ωB97M-V/C-PCM//B3LYP-D4 run on conversion of H3PO4 and SiH2(OH)(GeH3) to H2O and P(O)(OH)2(OSiH2GeH3) in an aqueous medium, solutes in molecular (undissociated) form, 1 M in pure water, implicit solvation only (remark: checked against only a few measurements) finished: ΔG_rxn at 25 °C = 6.5 kJ/mol
DLPNO-CCSD(T)/CBS//B3LYP-D4 plus ωB97M-V/SMD solvation run on formation of P(O)(OH)2(OGe(SiH3)3) and H2O from H3PO4 and Ge(OH)(SiH3)3 in water, solutes in molecular (undissociated) form, 1 M in pure water, implicit solvation only (remark: checked against only a few measurements) finished: ΔG_rxn at 25 °C = -17.7 kJ/mol
LC-ωPBE-D3(BJ)/SMD//B3LYP-D4 run on conversion of H2O2 and Si(OSiH3)4 to Si(OOH)(OSiH3)3 and SiH3(OH) in an aqueous medium, solutes in molecular (undissociated) form, 1 M in pure water, implicit solvation only (remark: checked against only a few measurements) finished: ΔG_rxn at 25 °C = 38.4 kJ/mol
ωB97M-V/SMD//B3LYP-D4 run on reaction HF + Sc(OH)2(NHScF(OH)(H2O))(H2O) → Sc(OH)2(NH2)(H2O) + ScF2(OH)(H2O) in water, solutes in molecular (undissociated) form, 1 M in pure water, implicit solvation only (remark: checked against only a few measurements; the continuum hydrates HF too weakly) finished: ΔG_rxn at 25 °C = -117.8 kJ/mol, change in electronic energy on reaction = -102.0 kJ/mol
ωB97M-V/C-PCM//B3LYP-D4 run on solution-phase reaction SiF3(Si(GeH3)2(SiH3)) + H2O2 → SiF3(OSi(GeH3)2(SiH3)) + H2O (solvent: water), solutes in molecular (undissociated) form, 1 M in pure water, implicit solvation only (remark: checked against only a few measurements) finished: ΔG_rxn at 25 °C = -503.7 kJ/mol
DLPNO-CCSD(T)/CBS//B3LYP-D4 plus ωB97M-V/SMD solvation run on conversion of H2O2 and Si(OH)2(NHSiH3)(CH2SiH3) to SiH3(NH2) and Si(OH)2(OOH)(CH2SiH3) in an aqueous medium, solutes in molecular (undissociated) form, 1 M in pure water, implicit solvation only (remark: checked against only a few measurements) finished: ΔG_rxn at 25 °C = -15.8 kJ/mol
LC-ωPBE-D3(BJ)/SMD//B3LYP-D4 run on aqueous-solution reaction CH3C(O)OOH + Si(OH)3(Si(GeH3)(SiH3)2) ⇌ CH3COOH + Si(OH)3(OSi(GeH3)(SiH3)2), read left to right, solutes in molecular (undissociated) form, 1 M in pure water, implicit solvation only (remark: checked against only a few measurements) finished: ΔG_rxn at 25 °C = -505.7 kJ/mol
r2SCAN-D4/SMD//B3LYP-D4 run on conversion of H2O2 and Cd(OH)(SeH)(H2O)2 to H2O and Cd(OH)(OSeH)(H2O)2 in an aqueous medium, solutes in molecular (undissociated) form, 1 M in pure water, implicit solvation only (remark: checked against only a few measurements) finished: ΔG_rxn at 25 °C = -123.6 kJ/mol
PBE0-D3(BJ)/SMD//B3LYP-D4 run on aqueous reaction NH2OH + H16Si10 (SMILES [SiH2]1[SiH]2[SiH2][SiH]3[SiH2][SiH]1[SiH2][SiH]([SiH2]2)[SiH2]3) → H19NOSi10 (SMILES NO[SiH2][SiH]1[SiH2][SiH]2[SiH2][SiH2][SiH2][SiH]([SiH2]1)[SiH2]2), solutes in molecular (undissociated) form, 1 M in pure water, implicit solvation only (remark: checked against only a few measurements) finished: ΔG_rxn at 25 °C = -1.3 kJ/mol
LC-ωPBE-D3(BJ)/SMD//B3LYP-D4 run on the aqueous reaction HCl + Zn(OH)(TeH)(H2O)2 → ZnCl(OH)(H2O)2 + TeH2, undissociated molecules at 1 mol/L in pure water, no explicit solvent (remark: checked against only a few measurements) finished: ΔG_rxn at 25 °C = -32.4 kJ/mol